Simulation summary

[dielectric-dependent range-separated hybrid r2SCAN] free-standing 2H-WSe2 monolayer with Mn at the W site (remark: such values missed their lab check): E(+/0) - E_VBM = 0.83 eV, E_CBM - E(+/0) = 1.75 eV, (+1/0) charge transition level relative to the vacuum level = -4.94 eV, E(0/−) - E_VBM = 1.64 eV, E_CBM - E(0/−) = 0.94 eV, (0/-1) charge transition level relative to the vacuum level = -4.12 eV
[PBEsol (partly with r2SCAN force constants) + T-matrix and Boltzmann transport] 4H-SiC, Ru substituting for Si (Ru(Si)), 4H polytype, hexagonal (h) Si site, neutral, 1e20 defects/cm³ (remark: the same calculation in r2SCAN missed its lab check; from a small supercell, whose images affect the defect strongly): κ_lat perpendicular to c at 300 K = 170 W m⁻¹ K⁻¹, κ_ph(300 K) along c = 150 W m⁻¹ K⁻¹
[RPBE//rev-vdW-DF2] the reaction Ni(CH2CHCH2)(Cp)* → Ni(cyclo[CCHCHCHCH])(CH2CHCH2)* + H* on Ni(111) (remark: this method puts whole depositions too far uphill): energy of reaction with all species adsorbed separately = -1.18 eV
[PBEsol at r2SCAN's lattice] HfO2 (hafnium oxide) in Pca2_1, defect pair of N substituting for O and Sr substituting for Hf (N(O)–Sr(Hf)), charge 0, at a 3-fold site of O, C1 symmetry: nitrogen–oxygen bond distance in the defect center = 1.391 Å
[LDA on r2SCAN+rVV10 geometries] short-circuited W(110)/Hf0.5Zr0.5O2(001)/W(110) capacitor with a polar Pca2_1 film, 8 cation planes thick, ordered alloy, bcc W strained to fit the film, abrupt single-domain model, polarization counted from cubic fluorite, with Ti in place of all the outermost cations at its top interface, polarized away from the top interface (remark: not checked against measurements): out-of-plane electric field in the film (negative when opposite to the polarization) = 0.5 MV/cm
[CCSD(T)//ωB97X-D3(BJ)] the gas-phase dissociative electron attachment e⁻ + IrF2(OH) → IrF2⁻ + OH (remark: not checked against measurements): thermodynamic threshold energy at 0 K = -0.17 eV
[rev-vdW-DF2] loss of a C atom from CNH2* to the Mo(321) surface, leaving NH2* + C*: breaking C-N bond distance at the TS = 2.05 Å, ν‡ (magnitude of the imaginary frequency, fixed slab) = 391 cm^-1, Bader charge on the adsorbate in the transition state (net) = -1.29 e, ZPE correction to the forward barrier = -0.09 eV
[optB88-vdW//rev-vdW-DF2] dissociation of H from adsorbed SiH3OC(CH3)(CHC(CH3)(O)), leaving SiH2OC(CH3)(CHC(CH3)(O))* with H* also adsorbed, at Ir(211) (remark: the same calculation in rev-vdW-DF2 missed its lab check; a lower, chelated state may have been missed; it probably has a faster way to split; the saddle is mainly another motion than the bond's breaking): energy barrier for the surface reaction from the adsorbed initial state = 0.24 eV
[r2SCAN-D4/SMD//B3LYP-D4] the aqueous cleavage of the Si-O bond of Si(CH3)2(OH)-OH (a cluster model of a low-k organosilicate) by HF2⁻, 3 further explicit waters, etchant at 1 mol/L, associative path (remark: this method missed its lab check): ΔG‡ at 25 °C (maximum rise in G from the reactants or any prior minimum) = 62.4 kJ/mol, log10 of the Eyring rate constant per bond (s⁻¹) at 25 °C and 1 M etchant = 1.9
[transition-state theory on r2SCAN+rVV10] clean (111) facet of Cu, reaction C11H19O2* + H2O → Hthd + OH* at a full inhibitor layer of 2,2,6,6-tetramethyl-3,5-heptanedione (enol) (bound by Hthd → C11H19O2* + ½ H2; 1.3 per nm²), 1.48 nm² cell, gas at 10 Pa (remark: this method missed its lab check on layers' densities and losses; includes a rearrangement of the surface): log₁₀ of the net reaction rate per surface site (s⁻¹) at 150 °C, side reactions ignored = -2.3, log₁₀ of the net reaction rate per surface site (s⁻¹) at 250 °C, side reactions ignored = -0.8, log₁₀ of the net reaction rate per surface site (s⁻¹) at 350 °C, side reactions ignored = 0.2, log₁₀ of the net reaction rate per surface site (s⁻¹) at 450 °C, side reactions ignored = 1.0
[r2SCAN] In-Ga-Zn oxide (amorphous, 1:1:2 metal atomic ratio), O atom (bonded to 1 In, 1 Ga and 1 Zn; 2.56 Å from the defect) at interstitial H (charge -1; as H on metal; nearest metals Zn at 1.7 Å, In at 2.1 Å, Zn at 2.3 Å, Ga at 2.6 Å and In at 3.2 Å) (remark: such values missed their lab check; a learned potential made the glass; usually not the lowest form at this charge): ¹⁷O quadrupole coupling C_Q (eQV_zz/h) = 4.70 MHz, quadrupolar asymmetry parameter η_Q = 0.58
[rev-vdW-DF2 on r2SCAN+rVV10 geometries] amorphous sp²-BN, one Xe atom, at one cell's bottleneck, in a ring of 8 B and 8 N atoms, centred 2.3 Å from the nearest atom of the undisturbed glass, closest contact Xe to B 2.69 Å (remark: not checked against measurements; the glass is a bond-switching model): bottleneck energy of the easiest permeation path through the glass, relative to the permeant in vacuum = 4.08 eV, percolation barrier for diffusion through the glass, measured from the deepest site = 3.29 eV